Calculated properties

[vdW-DF3-opt1] Rb4BeP2, (11-20) film, about 9 Å thick (on the ordered crystal's own axes): electron affinity = 2.5 eV
[r²SCAN+SOC] La-Ag-In compound La2AgIn3 (P3m1, trigonal), (11-20) face, 4.9 Å slab: density of states within about 0.2 eV of the Fermi level = 1.002 states/eV per atom